DFT results

r²SCAN run on FeSiB(112̄) surface in C2/m finished: electron work function = 4.80 eV
r²SCAN run on hafnium telluride Hf₂Te in C2/m, (001) surface plane finished: electron work function = 3.36 eV
r²SCAN run on ordered ZrSb₀.₅P₀.₅(101̄2) surface in P6₃/mmc finished: electron work function = 3.30 eV
r²SCAN run on vanadium carbide V₅C₂ in C2/m, (111̄) surface plane finished: electron work function = 3.49 eV
r²SCAN run on intermetallic Mn₃RuAl₄(011) surface in Pmma finished: electron work function = 4.33 eV
r2SCAN+rVV10 run on Ca3Pd2Bi3 in Cmcm, (001) surface finished: electron work function = 4.51 eV
r²SCAN run on hafnium rhodium silicide Hf₃Rh₄Si₄ in Immm, (121) surface plane finished: electron work function = 4.49 eV
r²SCAN run on nickel(III) oxide (Ni₂O₃) in R3̄c, (011̄2) surface plane finished: electron work function = 5.58 eV
r2SCAN+rVV10 run on thorium tantalum boride ThTaB₄ in Cmmm, (010) surface plane finished: electron work function = 2.94 eV
r²SCAN run on intermetallic Mg₂Au₃(112) surface in I4/mmm finished: electron work function = 4.19 eV
r²SCAN run on Y₂SiS(010) surface in Cmcm finished: electron work function = 2.78 eV
r²SCAN run on intermetallic Pd₆InBi(113) surface in P4/mmm finished: electron work function = 4.53 eV
r²SCAN run on Hf2ZrFe9 in R-3m, (01-12) surface finished: electron work function = 3.95 eV
r2SCAN+rVV10 run on GeSiTe3 in P-31m, (10-13) surface finished: electron work function = 4.92 eV
r2SCAN+rVV10 run on rubidium copper telluride RbCuTe₂ in P4/nmm, (102) surface plane finished: electron work function = 4.31 eV
r²SCAN run on Zr4CoPd in I422, (111) surface finished: electron work function = 3.63 eV
r²SCAN run on intermetallic Fe₂IrGa(210) surface in F4̄3m finished: electron work function = 4.40 eV
r²SCAN run on intermetallic Dy₂Ni₂Cu(112) surface in Immm, NM calculation finished: electron work function = 3.35 eV
r2SCAN+rVV10 run on ZrTi2Ga5 in I4/mmm, (116) surface finished: electron work function = 4.29 eV
r²SCAN run on Mg6Cu2In in Immm, (010) surface finished: electron work function = 3.11 eV
r²SCAN run on ruthenium iridium boride Ru₂IrB₂ in P4/mbm, (100) surface plane finished: electron work function = 5.02 eV
r²SCAN run on Zr2Ge in I4/mcm, (101) surface finished: electron work function = 3.36 eV
r²SCAN run on intermetallic Sc₅Sn(100) surface in Cmmm finished: electron work function = 3.32 eV
PBEsol run on beta-zirconium monosilicide(010) surface finished: electron work function = 3.23 eV
r2SCAN+rVV10 run on calcium zinc silicide CaZn₂Si₂ in I4/mmm, (112) surface plane finished: electron work function = 4.27 eV
r2SCAN+rVV10 run on sodium hafnium telluride NaHf₃Te₆ in C2/m, (001) surface plane finished: electron work function = 2.94 eV
r2SCAN+rVV10 run on NiAs-type zirconium monotelluride(101̄2) surface in P6₃/mmc finished: electron work function = 3.69 eV
r²SCAN run on intermetallic ZrTiAl(112̄4) surface in P6₃/mmc finished: electron work function = 3.78 eV
r²SCAN run on scandium hafnium nitride Sc₂HfN₂ in R3̄m, (0001) surface plane finished: electron work function = 4.52 eV
r²SCAN run on CoTh3Te2 in C2/m, (10-1) surface, no spin finished: electron work function = 3.16 eV
r²SCAN run on intermetallic TaBe(001) surface in Cmcm finished: electron work function = 4.07 eV
r²SCAN run on intermetallic TiWTc₂(331) surface in Fm3̄m finished: electron work function = 4.22 eV